DFT results

CdTi4SnC2 in P-6m2 was studied in r2SCAN, where its formation energy equals -0.76 eV/atom.
GeS2 in #122 (+3% biaxial strain in the (001) plane) was studied in r2SCAN (remark: without LO-TO splitting), where its highest zone-center phonon equals 404 cm-1.
Within HSE06, HgMgSe4Zn2 in #115 (-4.5% biaxial strain in the (001) plane) is found to have a calculated smallest direct gap of 1.612 eV, an energy relative to the unstrained cell of 21.40 meV/atom and a mean in-plane stress, positive in tension of -3.127 GPa.
Within PBEsol+U, BY2 in #166 is found to have a volume of 24.1 Å³/atom.
AuLa3Zn2 in #123 was studied in HSE12, where its calculated band gap equals 0.00 eV.
SrZn2GaSi in I4mm (+2.4% uniaxial strain along [100], other dimensions held) was studied in HSE06, where its lowest optical phonon at the zone centre (negative if imaginary) equals 80.43 cm⁻¹.
Hf2TiPt9 in P-3m1 was studied in r2SCAN, where its density equals 18.97 g/cm³, its mean distance to the nearest neighbour equals 2.793 Å, its lattice constant a equals 5.630 Å, its lattice constant c equals 6.888 Å, its mean distance from Ti to its 12 nearest neighbours equals 2.800 Å and its mean distance from Hf to its 12 nearest neighbours equals 2.821 Å.
SrZn5 in #191 was studied in PET-OMat-S (machine-learned potential), where its formation energy equals -0.21 eV/atom.